Calculated properties

| crystal | system | method | remark | result |
|---|---|---|---|---|
| amorphous InGaZnO_x (In/Ga/Zn molar ratio 2/1/1) | O atom (neighbours Ga at 1.84 Å (which has 4 O), In at 2.10 Å (5 O), In at 2.17 Å (5 O)), pristine, quenched model 1, 1 eV broadening, energies calibrated against the measured ZnO peak | r²SCAN with half a core hole | such values missed their lab check; a learned potential made the glass | rising-edge energy at 0.25 Mb in the O K-edge absorption spectrum 531.89 eV; O K-edge XAS centroid (528–548 eV) 538.62 eV; photon energy of the 1st of 2 absorption maxima at the oxygen K edge 534.1 eV; hν at the 2nd of 2 O K-edge absorption maxima 539.7 eV |
| SiBCN (amorphous, 8 at% H, model formula Si$_{28}$B$_{24}$N$_{54}$C$_8$H$_{10}$) | reaction Si-C + NH3 → Si-NH2 + H-C of one molecule with one Si-C bond, lowest value found among bonds of this type | r²SCAN+rVV10 | this method missed its lab check on reaction energies; the glass is a bond-switching model; this glass's gap and easiest reactions may be those of defects; the attacked bond doesn't fully break | ΔE$_{rxn}$ (vs. free molecule + empty glass, negative = favourable) -2.55 eV |
| intermediate in the aqueous cleavage of the Si-Cl bond of Si(OSiH3)(OH)2-Cl (a cluster model of SiO2 with leftover Cl) by water (helped by HF) | 3 further explicit waters, etchant at 1 mol/L, associative path; at this point: adduct | ωB97M-V/SMD//B3LYP-D4 | - | Wiberg bond order (WBO) of the silicon–chlorine bond to the leaving group 0.44; q$_{IAO}$(central Si) 1.82 e; IAO charge on the leaving Cl -0.62 e |
| hydroxylated alpha-Al$_2$O$_3$ (0001) carrying 15.3 × 10¹⁴ bridging OH/cm² | band of the O-H stretch of OH bonded to two Al (the lower in wavenumber of 2 such; one mode per cell) at the reacting site before the step O-H* + SiH3(NSi2H6) → O-SiH3* + disilazane, lateral cell size 1.4 nm² | r²SCAN+rVV10 | not checked against measurements | I$_{IR}$ per cell (E ⊥ surface) 7.5 km/mol |
| otherwise H-covered Ge(001)-2×1, with its top layer of Si | reaction Cl* + H* → HCl(g) (recombinative desorption; both atoms leave one Si atom) with both atoms from the first of two neighbouring top atoms that aren't dimerised (SiH-Cl and SiH-H), 2.56 nm² cell | r²SCAN+rVV10 | not checked against measurements | ΔE$_{rxn}$ (separated products) 2.54 eV; reaction energy with products still adsorbed 2.28 eV; desorption energy of the gas-phase product 0.27 eV |
| a-InGaZnO$_4$ (cooling rate 3 K/ps) | Zn atom (bonded to 4 O; 2.55 Å from the defect) at an O vacancy holding one H (charge +1; as H on metal; the missing O was bonded to 3 Ga; nearest metals Ga at 1.6 Å, Ga at 2.1 Å, Ga at 2.7 Å, Ga at 2.8 Å and In at 3.3 Å) | HSE06 on r²SCAN geometries | such values missed their lab check; a learned potential made the glass; includes a lasting rearrangement of the glass | ⁶⁷Zn quadrupole coupling C_Q (eQV_zz/h) -18.4 MHz |
| CH2NH adsorbed on Al-terminated Al3Ta(110) | - | optB88-vdW//rev-vdW-DF2 | the same calculation in rev-vdW-DF2 missed its lab check | energy of adsorption (negative = exothermic) -1.58 eV; formation energy E$_f$ with respect to gaseous CH$_4$, NH$_3$ and H$_2$ 0.76 eV |
| α-cristobalite SiO$_2$(101) surface with 4.9 single silanol groups per nm² | C atom (in C5H5Mg; bonded to H, 2 C and Mg; one of 5 alike) of the adsorbed product of the step O-H* + MgCp2 → O-Mg(C5H5)* + CpH, adsorption density 0.61 nm⁻² | r²SCAN on r²SCAN+rVV10 geometries | the product may have lower forms | ground-state partial charge on C from Bader analysis -0.21 e; Bader charge on C in the core-hole state, including the charge of the hole -1.27 e; adsorbate's uptake of Bader electrons in response to core ionisation (overstates the charge transfer) 0.06; spread of the C 1s initial-state shifts across like atoms (highest minus lowest) 0.11 eV |
| homonuclear pair of neutral niobium atoms in isolation | head-on impact, CM-frame energies, lowest electronic state obtained | scalar-relativistic Hartree-Fock | not checked against measurements | closest-approach distance at 3000 eV 0.4708 Å |
| amorphous ternary oxide containing indium and zinc in a mole ratio of 1 to 1 | Zn atom (bonded to 5 O; 3.58 Å from the defect) at an O vacancy (charge 0; the missing O was bonded to 4 In; nearest metals In at 1.9 Å, In at 2.1 Å, In at 2.2 Å, In at 2.4 Å and Zn at 3.5 Å) | DFT-r2SCAN | not checked against measurements; a learned potential made the glass; it may ionize in a larger cell; with the core hole its sign may differ | Zn 1s binding energy shift in the initial-state approximation, relative to the Zn mean in the pristine film -0.30 eV; initial-state chemical shift of the Zn 1s XPS binding energy from the same atom's defect-free value -0.07 eV |
| reaction Ti(CH3CH(CH3)OH)(CH3CH(CH3)O)(NH)* → Ti(CH3CH(CH3)O)(NH)* + CH3CH(CH3)OH* on N/Ti-terminated TiN(100) | - | RPBE//rev-vdW-DF2 | - | activation energy from the adsorbed reactant 0.37 eV |
| gas-phase reaction CH3NHCH2CH2N(CH3)CH3 → CH3NHCH2CH2NCH3 + CH3 | - | ωB97M(2)//PBE0-D3(BJ) | not checked against measurements | molar reaction enthalpy at 298 K 321.4 kJ mol⁻¹ |
| rutile GeO$_2$ | phosphorus substitutional on oxygen | DFT-HSE06 | an unsure finite-size correction; the host's gap may be too narrow; not checked against measurements | E(5+/3+) - E$_{VBM}$ 2.02 eV; E$_{CBM}$ - E(5+/3+) 1.79 eV |
| an O vacancy holding one H in amorphous Ga2O3 | charge 0, with H bonded to Ga at 1.62 Å, Ga at 2.12 Å, and 2.60 Å from the nearest O | DFT-r2SCAN | a learned potential made the glass | net atomic charge of H from Bader analysis -0.45 e |
| BH$_2$ + I⁻ channel of DEA to gaseous BH$_2$I | - | CCSD(T)//ωB97X-D3(BJ) | not checked against measurements | 0 K thermochemical threshold energy 0.71 eV |
| Si monovacancy near the interface between SiO$_2$ and Si(110) | Δz = 6.7 Å into Si from interface 1, site with coordination 4 (all Si) | DFT-HSE06 | one site in one model | spin-only total magnetic moment of the supercell, charge state -1 1 μ_B; d(Si–Si), shortest across the vacancy in the -1 charge state 2.66 Å; Hirshfeld spin on the main spin-bearing atom, Si, q = -1 0.31 μ_B |
| gas-phase protolysis Rh(Me-amd)(CO)2 + HI → RhI(CO)2 + HMe-amd | HMe-amd: N,N'-dimethylacetamidine, Me-amd: N,N'-dimethylacetamidinate | collision-limit rate theory on PW6B95-D3(BJ)//ωB97X-D3(BJ) | the same calculation in ωB97M-V missed its lab check on rates; no saddle was found, and the real rate may be far lower; the pair may be trapped as a complex | base-10 logarithm of an upper limit to the limiting high-pressure rate constant k$_∞$ in cm³ molecule⁻¹ s⁻¹ at 100 °C -9.7; base-10 logarithm of an upper limit to the limiting high-pressure rate constant k$_∞$ in cm³ molecule⁻¹ s⁻¹ at 200 °C -9.6; base-10 logarithm of an upper limit to the limiting high-pressure rate constant k$_∞$ in cm³ molecule⁻¹ s⁻¹ at 300 °C -9.5; base-10 logarithm of an upper limit to the limiting high-pressure rate constant k$_∞$ in cm³ molecule⁻¹ s⁻¹ at 400 °C -9.5 |
| amorphous InGaZnO_x (In/Ga/Zn molar ratio 1/3/2) | Ga atom (bonded to 4 O at 1.83 to 1.87 Å), melt-quench model no. 3, without defects | r²SCAN with semicore states | such values missed their lab check; a learned potential made the glass; the sign means little, as η is near 1 | NQCC C_Q for Ga-71 -15.6 MHz |
| amorphous InGaZnO_x (In/Ga/Zn molar ratio 4/1/1) | In atom (bonded to 6 O at 2.05 to 2.38 Å), melt-quench model no. 4, without defects | LAK on r²SCAN geometries | such values missed their lab check, which had only other elements; a learned potential made the glass; the sign means little, as η is near 1 | ¹¹⁵In quadrupolar coupling constant C_Q -150 MHz |
| bare CoSi2(111), ending in a Si-Co-Si trilayer | - | RPBE | - | work function 5.0 eV |
| hexagonal MoTe$_2$ | silicon substitutional on molybdenum | r²SCAN+rVV10 with HSE06 band edges | - | acceptor ionization energy (0/−) 0.67 eV; E$_{CBM}$ - E(0/−) 0.52 eV |
| Mo((CH3)3CN)2 adsorbed on Si-terminated tetragonal MoSi2(112) | - | optB88-vdW//rev-vdW-DF2 | the same calculation in rev-vdW-DF2 missed its lab check | formation energy ΔE$_f$ with respect to solid molybdenum and gaseous CH$_4$, NH$_3$ and H$_2$ 3.78 eV |
| gas-phase dissociation Si(NMe2)(OMe)2 → Si(NMe2)(OMe) + OCH3 | - | CCSD(T)//ωB97X-D3(BJ) | not checked against measurements | 0 K bond dissociation energy 2.78 eV |
| ZnO (zinc oxide) | yttrium substitutional on zinc, charge state +1, free-carrier scattering neglected, defect concentration 1 × 10²⁰ cm⁻³ | r²SCAN + T-matrix and Boltzmann transport | this method missed its lab check on dopants that give free carriers; the defect's scattering is probably a little low | average inverse phonon lifetime due to defects at 1.5 THz 98 ns⁻¹; average inverse phonon lifetime due to defects at 2 THz 45 ns⁻¹; average inverse phonon lifetime due to defects at 3 THz 42 ns⁻¹; average inverse phonon lifetime due to defects at 4 THz 22 ns⁻¹ |